WSSe (#164), 2D slab, 4 layers by PBE+D3(BJ) => cleavage energy 0.63 J/m^2
PbSiCS (#160), 2D slab, 1 layer by PET-MAD-S 1.6+D3(BJ) (machine-learned potential) => cleavage energy 0.27 J/m^2
Hf2TaS2Se4 (Cm), sheet, 1 layer by PBE+D3(BJ) => cleavage energy 0.47 J/m^2
C (#166), 2D slab, 2 layers by rev-vdW-DF2 => cleavage energy 0.38 J/m^2
CdI2-type SnSe₂, 2D slab, 3 layers by LDA => cleavage energy 0.21 J/m^2
BiSbTe₃ (#160), 2D slab, 2 layers by PBE+D3(BJ) => cleavage energy 0.47 J/m^2
γ-InSe (R3m), sheet, 1 layer by PBE+D3(BJ) => cleavage energy 0.30 J/m^2
kawazulite (Bi₂Te₂Se), 2D slab, 3 layers by r2SCAN+D3(BJ) => cleavage energy 0.31 J/m^2
ordered In₀.₅Ga₀.₅S (#160), 2D slab, 3 layers by PET-OMAD-S+D3(BJ) (machine-learned potential) => cleavage energy 0.49 J/m^2
TiZrPTe₂ (#12), 2D slab, 1 layer by PBE+D3(BJ) => cleavage energy 0.60 J/m^2
α-PbO, 2D slab, 4 layers by vdW-DF-C09 => cleavage energy 0.45 J/m^2
orthorhombic GeSe, 2D slab, 3 layers by LDA => cleavage energy 0.47 J/m^2
trigonal In₂S₃ (#164), 2D slab, 2 layers by PBE+D3(BJ) => cleavage energy 0.32 J/m^2
InSbSe₃ (#12), 2D slab, 2 layers by r2SCAN+D3(BJ) => cleavage energy 0.33 J/m^2
rhombohedral Sb₂Te₃, 2D slab, 2 layers by LDA => cleavage energy 0.35 J/m^2
TiSTe (#156), 2D slab, 3 layers by PBE+D3(BJ) => cleavage energy 0.58 J/m^2
AlCl₃ (#12), 2D slab, 2 layers by PET-MAD-S 1.6+D3(BJ) (machine-learned potential) => cleavage energy 0.22 J/m^2
LaYGeI₂ (#160), 2D slab, 2 layers by PET-OMAD-S+D3(BJ) (machine-learned potential) => cleavage energy 0.45 J/m^2
Bi₂SSeTe (#160), 2D slab, 1 layer by PET-OMAD-S+D3(BJ) (machine-learned potential) => cleavage energy 0.64 J/m^2
Sn2S3Se (Pm), sheet, 3 layers by PET-OMat-S+D3(BJ) (machine-learned potential) => cleavage energy 0.33 J/m^2
ordered InSe₀.₅S₀.₅ (#160), 2D slab, 1 layer by PBE+D3(BJ) => cleavage energy 0.30 J/m^2
SbBr₃ (#148), 2D slab, 4 layers by r2SCAN+D3(BJ) => cleavage energy 0.16 J/m^2
2H-NbS2 (P63/mmc), sheet, 1 layer by r2SCAN+D3(BJ) => cleavage energy 0.43 J/m^2
CdSnS2 (R3m), sheet, 2 layers by PBE+D3(BJ) => cleavage energy 0.39 J/m^2